First-principles data

harmonic transition-state theory on optB88-vdW//rev-vdW-DF2 run on elementary step CHCHC* → C2H2* + C* on the Si-terminated (111) surface of C54-TiSi2 (remark: the same calculation in rev-vdW-DF2 missed its lab check on barriers; the saddle has no imaginary mode on a rigid slab) finished: log10(k_f/s⁻¹) at 200 °C = 1.2, log10(k_f/s⁻¹) at 300 °C = 3.3, log10(k_f/s⁻¹) at 400 °C = 4.8
harmonic transition-state theory on r2SCAN+rVV10//rev-vdW-DF2 run on reaction SiH2* → SiH* + H* on Si-terminated ZrSi2(021) (axes c < a < b) (remark: the same calculation in rev-vdW-DF2 missed its lab check on barriers) finished: log10(k_f/s⁻¹) at 200 °C = 10.8, log10(k_f/s⁻¹) at 300 °C = 11.2, log10(k_f/s⁻¹) at 400 °C = 11.6, log10 of the backward rate constant in site⁻¹ s⁻¹ at 300 °C and unit coverages = 5.8
harmonic transition-state theory on RPBE//rev-vdW-DF2 run on surface decomposition of Ru(CO)* to Ru* + CO* over Ru(10-11) finished: log10(k_f/s⁻¹) at 200 °C = 12.2, log10(k_f/s⁻¹) at 300 °C = 12.3, log10(k_f/s⁻¹) at 400 °C = 12.4, log10 of the backward rate constant in site⁻¹ s⁻¹ at 300 °C and unit coverages = 11.4
harmonic transition-state theory on optB88-vdW//rev-vdW-DF2 run on dissociation of adsorbed PtCl into Pt and Cl adatoms on Si-terminated PtSi(011) (lattice constants b < a < c) (remark: the same calculation in rev-vdW-DF2 missed its lab check on barriers; an earlier saddle may be higher) finished: log10(k_f/s⁻¹) at 200 °C = 8.5, log10(k_f/s⁻¹) at 300 °C = 9.1, log10(k_f/s⁻¹) at 400 °C = 9.5, log10 of the backward rate constant in site⁻¹ s⁻¹ at 300 °C and unit coverages = 6.5
harmonic transition-state theory on optB88-vdW//rev-vdW-DF2 run on SiClCH3(ads) → SiCH3(ads) + Cl(ads) on the Ni(111) surface (remark: the same calculation in rev-vdW-DF2 missed its lab check on barriers) finished: log10(k_f/s⁻¹) at 200 °C = 11.4, log10(k_f/s⁻¹) at 300 °C = 11.6, log10(k_f/s⁻¹) at 400 °C = 11.7, log10 of the backward rate constant in site⁻¹ s⁻¹ at 300 °C and unit coverages = 7.9
harmonic transition-state theory on RPBE//rev-vdW-DF2 run on surface reaction CH3(a) → CH2(a) + H(a) on Mo(110) with CH3 preadsorbed at 7.1 nm⁻², 1.12 nm² cell finished: log10(k_f/s⁻¹) at 200 °C = 7.7, log10(k_f/s⁻¹) at 300 °C = 8.6, log10(k_f/s⁻¹) at 400 °C = 9.3
harmonic transition-state theory on optB88-vdW//rev-vdW-DF2 run on reaction Ir(EtCp)(chd)* → Ir(cyclo[CH2CHCHCHCHCH])(EtCp)* + H* on Ir(111), chd: 1,3-cyclohexadiene (remark: the same calculation in rev-vdW-DF2 missed its lab check on barriers) finished: log10(k_f/s⁻¹) at 200 °C = 8.7, log10(k_f/s⁻¹) at 300 °C = 9.6, log10(k_f/s⁻¹) at 400 °C = 10.2, log10 of the backward rate constant in site⁻¹ s⁻¹ at 300 °C and unit coverages = -12.5, log10 of the reactive sticking coefficient at 300 °C = 0.0
harmonic transition-state theory on RPBE//rev-vdW-DF2 run on the reaction Al(CH3)3Cl* + Rh(CO)2* → Al(CH3)2Cl* + Rh(CH3)(CO)2* on Al/Rh-terminated RhAl(110) (remark: a pose with a barely broken bond is lower) finished: log10 of the forward rate constant in site⁻¹ s⁻¹ at 200 °C and unit coverages = 9.3, log10 of the forward rate constant in site⁻¹ s⁻¹ at 300 °C and unit coverages = 10.1, log10 of the forward rate constant in site⁻¹ s⁻¹ at 400 °C and unit coverages = 10.7
harmonic transition-state theory on optB88-vdW//rev-vdW-DF2 run on loss of one H atom from adsorbed Ta(CH3)3Cl2 to the surface, forming Ta(CH2)(CH3)2Cl2* and H*, on Si-terminated TaSi2(10-12) (remark: the same calculation in rev-vdW-DF2 missed its lab check on barriers; the barrier may be too low, as DFT didn't follow the whole path) finished: log10(k_f/s⁻¹) at 200 °C = 8.8, log10(k_f/s⁻¹) at 300 °C = 9.5, log10(k_f/s⁻¹) at 400 °C = 10.1, log10 of the backward rate constant in site⁻¹ s⁻¹ at 300 °C and unit coverages = 3.5, log10 of the reactive sticking coefficient at 300 °C = -3.2
harmonic transition-state theory on r2SCAN+rVV10//rev-vdW-DF2 run on dissociation of adsorbed PH2 into adsorbed PH and H on the Al/Co-terminated CoAl(110) surface (remark: the same calculation in rev-vdW-DF2 missed its lab check on barriers; the slab's lower magnetic state isn't used) finished: log10(k_f/s⁻¹) at 200 °C = 10.7, log10(k_f/s⁻¹) at 300 °C = 11.2, log10(k_f/s⁻¹) at 400 °C = 11.5, log10 of the backward rate constant in site⁻¹ s⁻¹ at 300 °C and unit coverages = 6.5
harmonic transition-state theory on r2SCAN+rVV10//rev-vdW-DF2 run on elementary step MoNF3* → MoNF2* + F* on β-Mo2N(001) (Mo/N termination) (remark: the same calculation in rev-vdW-DF2 missed its lab check on barriers) finished: log10(k_f/s⁻¹) at 200 °C = 3.9, log10(k_f/s⁻¹) at 300 °C = 5.5, log10(k_f/s⁻¹) at 400 °C = 6.6, log10 of the backward rate constant in site⁻¹ s⁻¹ at 300 °C and unit coverages = 10.1
harmonic transition-state theory on optB88-vdW//rev-vdW-DF2 run on reaction Rh(acac)(CO)2* → Rh(acac)(CO)* + CO* on Rh(111) precovered with 1.3 acac per nm², 1.57 nm² cell, acac: acetylacetonate (remark: the same calculation in rev-vdW-DF2 missed its lab check on clean surfaces' barriers; may be too fast, as any rise to the separated fragments isn't counted) finished: log10(k_f/s⁻¹) at 200 °C = 9.5, log10(k_f/s⁻¹) at 300 °C = 10.2, log10(k_f/s⁻¹) at 400 °C = 10.8, log10 γ (reaction probability per gas-phase collision with the surface, no blocking by the layer, 300 °C) = 0.0
harmonic transition-state theory on rev-vdW-DF2 run on dissociation of Ta(NH3)Cl3* into Ta(NH2)Cl3* and H* on N-terminated ε-TaN(10-11) (remark: this method missed its lab check on barriers; further bonds break past the saddle) finished: log10(k_f/s⁻¹) at 200 °C = 6.7, log10(k_f/s⁻¹) at 300 °C = 7.7, log10(k_f/s⁻¹) at 400 °C = 8.4, log10 of the backward rate constant in site⁻¹ s⁻¹ at 300 °C and unit coverages = -3.6
harmonic transition-state theory on r2SCAN+rVV10//rev-vdW-DF2 run on the reaction SiClOCH(CH2N(CH3)2)(CH3)* → dmap* + SiCl* on Ni-terminated δ-Ni2Si(100) (axes b < a < c), dmap: 1-dimethylamino-2-propoxide (remark: the same calculation in rev-vdW-DF2 missed its lab check on barriers; the barrier may be far too high, as the path may not begin at the reactant's lowest pose) finished: log10(k_f/s⁻¹) at 200 °C = 1.8, log10(k_f/s⁻¹) at 300 °C = 3.6, log10(k_f/s⁻¹) at 400 °C = 4.9, log10 of the backward rate constant in site⁻¹ s⁻¹ at 300 °C and unit coverages = 7.6
harmonic transition-state theory on rev-vdW-DF2 run on SiClN(C(CH3)(NCH3))(CH3)(a) fragmentation to SiN(C(CH3)(NCH3))(CH3)(a) + Cl(a) on (111)-oriented CoSi2 with a terminating layer of Si (remark: this method missed its lab check on barriers) finished: log10(k_f/s⁻¹) at 200 °C = -0.5, log10(k_f/s⁻¹) at 300 °C = 1.9, log10(k_f/s⁻¹) at 400 °C = 3.6, log10 of the backward rate constant in site⁻¹ s⁻¹ at 300 °C and unit coverages = 1.8
harmonic transition-state theory on rev-vdW-DF2 run on Ti(NH2)Cl4* fragmentation step giving TiCl4* + NH2* on a TiN(100) slab with an N/Ti mixed termination (remark: this method missed its lab check on barriers) finished: log10(k_f/s⁻¹) at 200 °C = 1.2, log10(k_f/s⁻¹) at 300 °C = 3.2, log10(k_f/s⁻¹) at 400 °C = 4.7, log10 of the backward rate constant in site⁻¹ s⁻¹ at 300 °C and unit coverages = 2.4
harmonic transition-state theory on optB88-vdW//rev-vdW-DF2 run on O atom transfer from adsorbed MoO2Cl to the Si-terminated (112) surface of tetragonal MoSi2, leaving MoOCl* (remark: the same calculation in rev-vdW-DF2 missed its lab check on barriers; the surface itself rearranges; the saddle has no imaginary mode on a rigid slab) finished: log10(k_f/s⁻¹) at 200 °C = 3.6, log10(k_f/s⁻¹) at 300 °C = 5.2, log10(k_f/s⁻¹) at 400 °C = 6.3
harmonic transition-state theory on rev-vdW-DF2 run on reaction AlCpCl* → Al(Cp)* + Cl* on Al/Ir-terminated IrAl(110) (remark: this method missed its lab check on barriers) finished: log10(k_f/s⁻¹) at 200 °C = 1.6, log10(k_f/s⁻¹) at 300 °C = 3.9, log10(k_f/s⁻¹) at 400 °C = 5.5, log10 of the backward rate constant in site⁻¹ s⁻¹ at 300 °C and unit coverages = 9.1
harmonic transition-state theory on optB88-vdW//rev-vdW-DF2 run on dissociation of adsorbed SiClF into adsorbed SiCl and F on the Co/Si-terminated CoSi(100) surface (remark: the same calculation in rev-vdW-DF2 missed its lab check on barriers) finished: log10(k_f/s⁻¹) at 200 °C = 6.1, log10(k_f/s⁻¹) at 300 °C = 7.3, log10(k_f/s⁻¹) at 400 °C = 8.1, log10 of the backward rate constant in site⁻¹ s⁻¹ at 300 °C and unit coverages = 8.7
harmonic transition-state theory on r2SCAN+rVV10//rev-vdW-DF2 run on cleavage of adsorbed cyclo[CH(SiH3)CHCHCHCH] into adsorbed cyclopentadienyl and adsorbed SiH3 on the mixed Ni/Si-terminated NiSi(111) surface (remark: the same calculation in rev-vdW-DF2 missed its lab check on barriers; a much lower path may exist; the saddle is mainly another motion than the bond's breaking) finished: log10(k_f/s⁻¹) at 200 °C = -4.1, log10(k_f/s⁻¹) at 300 °C = -1.1, log10(k_f/s⁻¹) at 400 °C = 1.1, log10 of the backward rate constant in site⁻¹ s⁻¹ at 300 °C and unit coverages = -9.8, log10 of the reactive sticking coefficient at 300 °C = -2.2
harmonic transition-state theory on r2SCAN+rVV10//rev-vdW-DF2 run on dissociation of adsorbed AlCl3 into adsorbed AlCl2 and Cl on the Al/Ni-terminated NiAl(110) surface (remark: the same calculation in rev-vdW-DF2 missed its lab check on barriers) finished: log10(k_f/s⁻¹) at 200 °C = 9.5, log10(k_f/s⁻¹) at 300 °C = 10.1, log10(k_f/s⁻¹) at 400 °C = 10.5, log10 of the backward rate constant in site⁻¹ s⁻¹ at 300 °C and unit coverages = 10.9, log10 of the reactive sticking coefficient at 300 °C = 0.0
harmonic transition-state theory on r2SCAN+rVV10//rev-vdW-DF2 run on surface reaction CH2CO_ads → CH2C_ads + O_ads on single-crystal Cu(111) (remark: the same calculation in rev-vdW-DF2 missed its lab check on barriers) finished: log10(k_f/s⁻¹) at 200 °C = -0.1, log10(k_f/s⁻¹) at 300 °C = 1.9, log10(k_f/s⁻¹) at 400 °C = 3.4, log10 of the backward rate constant in site⁻¹ s⁻¹ at 300 °C and unit coverages = 5.0, log10 of the reactive sticking coefficient at 300 °C = -9.3
harmonic transition-state theory on r2SCAN+rVV10//rev-vdW-DF2 run on Ni(CO)* ⟶ Ni* + CO* dissociation on the Si-terminated (111) facet of NiSi2 (remark: the same calculation in rev-vdW-DF2 missed its lab check on barriers; no saddle was found on the path) finished: log10(k_f/s⁻¹) at 200 °C = -2.6, log10(k_f/s⁻¹) at 300 °C = 0.3, log10(k_f/s⁻¹) at 400 °C = 2.3, log10 of the backward rate constant in site⁻¹ s⁻¹ at 300 °C and unit coverages = 11.9
harmonic transition-state theory on optB88-vdW//rev-vdW-DF2 run on elementary step CH2* → CH* + H* on the Ru/Si-terminated (110) surface of RuSi in the CsCl structure type (remark: the same calculation in rev-vdW-DF2 missed its lab check on barriers) finished: log10(k_f/s⁻¹) at 200 °C = 10.8, log10(k_f/s⁻¹) at 300 °C = 11.2, log10(k_f/s⁻¹) at 400 °C = 11.5, log10 of the backward rate constant in site⁻¹ s⁻¹ at 300 °C and unit coverages = 10.7